| formula | system | method | remark | result |
|---|---|---|---|---|
| Mn substituting for Ni at the Σ5 (210)[001] symmetric tilt grain boundary in CsCl-type NiAl | one solute atom per 0.73 nm² | r2SCAN | not checked against measurements | segregation energy from a substitutional site in bulk NiAl (negative if bound) (most stable site) -0.54 eV |
| W substituting for Al at the coincidence interface of NiAl(110) with N-terminated wurtzite AlN(000-1) | solute at an Al site, 0.8 Å from the interface plane, 0.93 nm² of interface per solute atom, matching 8:11 surface unit cells, rotated 12.4°, AlN at 3.7% and -2.7% strain | r2SCAN | not checked against measurements; an idealized interface, with no sites tried inside the AlN | segregation energy from a substitutional site in bulk NiAl (negative if bound) 0.10 eV |